Calculated properties

Formula  Symmetry  System  Theory  Remark  Result
iridium (Ir)  Fm-3m, No. 225  self-supporting film (orientation (110), thickness 1.09 nm), 8 ML thick  PBEsol on rescaled r²SCAN geometries  a lower magnetic state may have been missed; functionals differ widely on its moments  maximum atomic magnetic moment 0.00 μ_B
tungsten carbide (WC)  P-6m2, No. 187  freestanding nanowire (growth direction [10-10], diameter 0.83 nm), 26 atoms per unit cell, composition W$_{13}$C$_{13}$  RPBE on rescaled r²SCAN geometries  -  maximum atomic magnetic moment 0.10 μ_B; min. on-site moment μ$_{min}$ (negative if antiparallel to μ$_{max}$) -0.01 μ_B; sum of local magnetic moments per 26-atom cell 0.31 μ_B
NbAs  I41md  free-standing 1.77 nm thick (001) film, 12 atomic layers, unlike faces with the top one Nb-terminated  PBEsol on rescaled r²SCAN geometries  -  maximum atomic magnetic moment 0.77 μ_B; min. on-site moment μ$_{min}$ (negative if antiparallel to μ$_{max}$) -0.02 μ_B; sum of local magnetic moments per 12-atom cell 0.78 μ_B
cobalt (Co)  P6$_{3}$/mmc, No. 194  (0001) cleavage through a layer of substitutional Be on Co sites, Be coverage 4.78 atoms nm⁻² or 1 per 4 primitive 1×1 cells, no net cell charge, cleavage through a 1.98 Å interlayer gap  DFT-PBEsol  -  largest magnetic moment on any atom after rigid separation by 2.2 Å 1.76 μ_B; maximum atomic moment m$_{max}$ in the large-separation limit of rigid cleavage 1.75 μ_B
rhodium (Rh)  Fm-3m, No. 225  freestanding nanowire (growth direction [100], diameter 0.43 nm), 4 atoms per unit cell  PBEsol on rescaled r²SCAN geometries  -  maximum atomic magnetic moment 1.12 μ_B; sum of local magnetic moments per 4-atom cell 4.48 μ_B